Formula, Method, Remark, Result
film of a-Sc0.8Ta0.2O1.7 on InSb, r2SCAN meta-GGA, a learned potential made the glass; this method failed its lab check, insulator density 4.777 g/cm³; insulator's optical permittivity 4.193
monolayer SnS2 stacked on monolayer BiTeI, r²SCAN+rVV10 with HSE06 band edges, -, electron barrier from the lower sheet into the upper 0.426 eV